Within r2SCAN, Reuss's bound at 300 K, monoclinic Li4Sr3Ge2N6 [C2/m, #12] is found to have a bulk modulus (Reuss bound) at 300 K calculated with r²SCAN of 84.8 GPa.

Within r2SCAN+rVV10, the (110) surface of Cu2BeGeTe4 [I-4] is found to have a workfunction of 5.20 eV.